Cu2ReCo3Si3 (space group Amm2) / SCAN+rVV10 (remark: doubtful: it includes the strain energy of another functional's geometry) / excess enthalpy over a mechanical mixture of P-62m ReCoSi and P-62m CuCoSi 27.63 meV atom⁻¹